DFT results

Within r2SCAN, the nearest metal to an H on metal at interstitial H (charge -1) in non-crystalline In-Zn oxide of metal composition In:Zn = 1:2 (remark: such values missed their lab check; a learned potential made the glass; some sites may ionize in a larger cell; some sites aren't minima in HSE06; some sites include a lasting rearrangement of the glass; most sites probably have a lower form) is found to have an absolute ⁶⁷Zn C_Q (mean of 24 sites where that metal is Zn) of 18.8 MHz, a smallest absolute ⁶⁷Zn NQCC (C_Q) of 24 sites with Zn in that position of 8.8 MHz, a highest absolute value of C_Q(⁶⁷Zn) across 24 Zn-occupied sites of 32.4 MHz, a site-to-site variation in the absolute ⁶⁷Zn quadrupole coupling constant C_Q (1σ, 24 zinc sites) of 6.7 MHz, a size of the quadrupole coupling C_Q of ⁶⁷Zn, mean over the 15 sites where it's bonded to 3 O and 1 H of 20.5 MHz and a size of the quadrupole coupling C_Q of ⁶⁷Zn, mean over the 9 sites where it's bonded to 4 O and 1 H of 15.9 MHz.